{"formula": "molybdenum (Mo)", "sg": "Im-3m", "case": "(100) cleavage through a layer of substitutional Rh on Mo sites, Rh at the cleaved surface after relaxation, Rh areal density 2.52 nm⁻², i.e. 1 per 4 in-plane primitive cells, uncharged cell, interlayer spacing 1.58 Å at the cut", "xc": "r²SCAN", "remark": "r2SCAN probably overstates the clean faces' magnetism", "Bader charge of Rh [e]": -0.83, "shortest Rh-Mo distance [Å]": 2.612, "height of Rh above the outermost host atom [Å]": -0.05}